First-principles data

Within r2SCAN+rVV10 on r2SCAN geometries, a single Ru impurity atom in a borosilicate glass of composition four B to 15 Si (total cell charge 0, mean over cells of the lowest-energy site) (remark: not checked against measurements; the glass is a bond-switching model) is found to have a solution energy (against bulk Ru) of 5.11 eV and a solution energy (against a free Ru atom) of -1.56 eV.

One NH3 molecule in low-density amorphous SiO2 network (energetically preferred site in one glass model, centered 2.4 Å from the nearest atom of the unperturbed network, closest approach N–Si at 2.03 Å) was studied in PBE0-D3(BJ) on r2SCAN+rVV10 geometries (remark: not checked against measurements; the glass is a bond-switching model), where its solution energy (from the free gas, negative if bound) equals -0.71 eV.

Aluminum on a lattice site (AlRe) in Re [P63/mmc] was studied in optB86b-vdW on r2SCAN geometries (remark: not checked against measurements), where its solution energy (against bulk Al) equals 0.03 eV.

One H2 molecule in amorphous Si44O66 cell representing SiOₓ at x = 1.5 (energetically preferred site in one glass model, centered 2.94 Å from the nearest atom of the unperturbed network, closest approach H–O at 2.70 Å) was studied in PBE0-D3(BJ) on r2SCAN+rVV10 geometries (remark: not checked against measurements; the glass is a bond-switching model), where its solution energy (from the free gas, negative if bound) equals -0.17 eV.

Within HSE06 on r2SCAN geometries, an added Al atom in a-Si4O5N2 (total cell charge 0, mean over cells of the lowest-energy site) (remark: not checked against measurements; a learned potential made the glass; charge or spin leaves the guest in some cells) is found to have a solution energy (against a free Al atom) of -3.13 eV.

Within PBEsol on r2SCAN geometries, an added Na atom in a-Ta3N5 (charge state +1, EF at midgap, averaged over the lowest-energy site of each cell) (remark: not checked against measurements; a learned potential made the glass) is found to have a solution energy (against bulk Na) of -2.52 eV and a solution energy (against a free Na atom) of -3.67 eV.

Within r²SCAN, palladium on the aluminum site (PdAl) in TiAl3 [I4/mmm] (most stable of the symmetry-inequivalent sites) (remark: not checked against measurements) is found to have a solution energy (against bulk Pd and bulk Al) of -0.12 eV.

Within optB86b-vdW on r2SCAN geometries, tantalum on the copper site (TaCu) in CuAl2 [I4/mcm] (rich limits from the elemental reference phases or the onset of spontaneous vacancy formation, neglecting secondary compound phases) (remark: not checked against measurements) is found to have a solution energy (Cu-rich, Ta from bulk Ta) of 1.88 eV and a solution energy (Al-rich, Ta from bulk Ta) of 1.40 eV.

O at a vacancy trap on the Ti sublattice of TiN [Fm-3m] (O with 3 Ti and 4 N neighbors, including Ti vacancy formation, chemical potentials from gaseous O2 for O and the pure element for Ti) was studied in PBEsol on rescaled r2SCAN geometries (remark: not checked against measurements), where its solution energy (without zero-point energy) equals 5.00 eV and its solution energy (with zero-point energy from r2SCAN) equals 5.06 eV.

an added Mo atom in a-Nb2O5 (charge state +6, EF at midgap, averaged over the lowest-energy site of each cell) was studied in PBEsol on r2SCAN geometries (remark: not checked against measurements; a learned potential made the glass), where its solution energy (against bulk Mo) equals -4.58 eV and its solution energy (against a free Mo atom) equals -11.70 eV.

Within r²SCAN, manganese on the nitrogen site (MnN) in HfN [Fm-3m] (remark: not checked against measurements) is found to have a solution energy (against bulk Mn and N2) of 7.68 eV.

Within PBE0-D3(BJ) on r2SCAN+rVV10 geometries, one NO molecule in phosphosilicate glass with one P to eight Si (modelled as Si32P4O74) (at one cell's lowest site, centred 2.73 Å from the nearest atom of the undisturbed glass, closest contact N to O 2.63 Å) (remark: not checked against measurements; the glass is a bond-switching model; the search can miss sites where the gas takes an electron or reacts) is found to have a solution energy (from the free gas, negative if bound) of -0.23 eV.

One NH3 molecule in SiOCN glass (H atomic fraction 11%, model stoichiometry Si40O40N18C10H14) (energetically preferred site in one glass model, centered 2.25 Å from the nearest atom of the unperturbed network, closest approach H–O at 2.10 Å) was studied in rev-vdW-DF2 on r2SCAN+rVV10 geometries (remark: not checked against measurements; the glass is a bond-switching model), where its solution energy (from the free gas, negative if bound) equals -0.64 eV.

an added K atom in a-TaN (starting positions at the largest voids, after relaxation, mean over sites) was studied in RPBE on r2SCAN geometries (remark: not checked against measurements; a learned potential made the glass; the glass settled further at some sites), where its solution energy (against bulk K) equals 2.43 eV.

Ba dissolved interstitially in a-SiCN:H with 39% H (total cell charge 0, mean over cells of the lowest-energy site) was studied in HSE06 on r2SCAN geometries (remark: not checked against measurements; the glass is a bond-switching model), where its solution energy (against a free Ba atom) equals -2.62 eV.

Within r²SCAN, Al on Ti's site in Ti2N [P42/mnm] (rich limits set by the pure elements or spontaneous vacancies, ignoring other compounds) (remark: not checked against measurements) is found to have a solution energy (Ti-rich, Al from bulk Al) of 1.95 eV and a solution energy (N-rich, Al from bulk Al) of -0.25 eV.

Within DD-PBE0 on r2SCAN geometries, an extra Ca atom in amorphous SiBCN with 8% H (charge +2, Fermi level at mid-gap, mean over cells' lowest sites) (remark: not checked against measurements; the glass is a bond-switching model; the guest binds to a flaw of the glass in some cells; the glass settled further in some cells) is found to have a solution energy (against a free Ca atom) of -3.75 eV.

One H2 molecule in low-k organosilicate glass (SiCOH) with a 2:3 CH3:Si ratio (Si27C18O45H54 supercell) (deepest energy well in a single cell, centered 2.75 Å from the closest atom of the undisturbed matrix, with a closest H–H contact of 2.59 Å) was studied in r2SCAN+rVV10 (remark: not checked against measurements; the glass is a bond-switching model), where its solution energy (from the free gas, negative if bound) equals -0.08 eV and its zero-point correction to the solution energy equals 0.05 eV.

Interstitial hydrogen (H_i) in TiAl [P4/mmm] (energetically preferred site, H with 2 Al and 4 Ti neighbors, referenced to H2 gas) was studied in PBEsol on rescaled r2SCAN geometries (remark: not checked against measurements; run without spin, though r2SCAN would give the crystal moments), where its solution energy (without zero-point energy) equals -0.26 eV and its solution energy (with zero-point energy from r2SCAN) equals -0.23 eV.

Within RPBE on r2SCAN geometries, interstitial ruthenium (Ru_i) in W2C [P-31m] (remark: not checked against measurements) is found to have a solution energy (against bulk Ru) of 5.00 eV.

Within PBEsol on r2SCAN geometries, an extra Ru atom in amorphous sp²-bonded BN (charge +1, Fermi level at mid-gap, mean over cells' lowest sites) (remark: not checked against measurements; the glass is a bond-switching model; the glass settled further in some cells) is found to have a solution energy (against bulk Ru) of 2.69 eV and a solution energy (against a free Ru atom) of -5.08 eV.

Within PBE0-D3(BJ) on r2SCAN+rVV10 geometries, one H2 molecule in borosilicate glass with four B to 15 Si (modelled as Si30B8O72) (at one cell's lowest site, centred 3.18 Å from the nearest atom of the undisturbed glass, closest contact H to O 2.86 Å) (remark: not checked against measurements; the glass is a bond-switching model) is found to have a solution energy (from the free gas, negative if bound) of -0.16 eV.

Interstitial titanium (Ti_i) in ZrN [Fm-3m] was studied in RPBE on r2SCAN geometries (remark: not checked against measurements), where its solution energy (against bulk Ti) equals 8.00 eV.

Cobalt on the vanadium site (Co_V) in V2AlC [P63/mmc] was studied in optB86b-vdW on r2SCAN geometries (remark: not checked against measurements), where its solution energy (against bulk Co and bulk V) equals 1.51 eV.

Within PBEsol on r2SCAN geometries, an added K atom in a-ZrSiO4 (charge state +1, EF at midgap, averaged over the lowest-energy site of each cell) (remark: not checked against measurements; a learned potential made the glass) is found to have a solution energy (against bulk K) of -2.95 eV and a solution energy (against a free K atom) of -3.88 eV.

an added Li atom in a-LaAlO3 (charge state +1, EF at midgap, averaged over the lowest-energy site of each cell) was studied in DD-PBE0 on r2SCAN geometries (remark: not checked against measurements; a learned potential made the glass), where its solution energy (against a free Li atom) equals -3.61 eV.

Within r2SCAN+rVV10, one NH3 molecule in a-SiC:H (42 at.% H, Si40C44H60) (deepest energy well in a single cell, centered 2.28 Å from the closest atom of the undisturbed matrix, with a closest H–H contact of 1.97 Å) (remark: not checked against measurements; the glass is a bond-switching model) is found to have a solution energy (from the free gas, negative if bound) of -0.27 eV and a zero-point correction to the solution energy of 0.07 eV.

an added Rh atom in a-Si3N4 (charge state +3, EF at midgap, averaged over the lowest-energy site of each cell) was studied in r²SCAN (remark: not checked against measurements; a learned potential made the glass; charge or spin leaves the guest in some cells; the guest binds to a flaw of the glass in some cells), where its solution energy (against bulk Rh) equals 5.57 eV and its solution energy (against a free Rh atom) equals 0.16 eV.

One Ar atom in amorphous phase of GeS2 (energetically preferred site in one glass model, centered 3.35 Å from the nearest atom of the unperturbed network, closest approach Ar–S at 3.40 Å) was studied in rev-vdW-DF2 on r2SCAN+rVV10 geometries (remark: not checked against measurements; a learned potential made the glass), where its solution energy (from the free gas, negative if bound) equals -0.17 eV.

amorphous TiN with one added V atom (starting positions at the largest voids, after relaxation, mean over sites) was studied in PBEsol on r2SCAN geometries (remark: not checked against measurements; a learned potential made the glass), where its solution energy (against bulk V) equals -0.64 eV.

an extra Al atom in amorphous La2Si2O7 (charge +1, Fermi level at mid-gap, mean over cells' lowest sites) was studied in DD-PBE0 on r2SCAN geometries (remark: not checked against measurements; a learned potential made the glass), where its solution energy (against a free Al atom) equals -4.29 eV.

an added Be atom in a-Si3N4 (total cell charge 0, mean over cells of the lowest-energy site) was studied in r2SCAN+rVV10 on r2SCAN geometries (remark: not checked against measurements; a learned potential made the glass; the guest binds to a flaw of the glass in some cells), where its solution energy (against bulk Be) equals -0.60 eV and its solution energy (against a free Be atom) equals -4.48 eV.